CaPtPdIn (110) surface (space group #216), 4.7 Å thin film
functional: DFT (r2SCAN)
average nearest-neighbor distance: 2.760 Å
z_max − z_min of the slab's atomic positions: 3.219 Å
shortest interatomic distance: 2.724 Å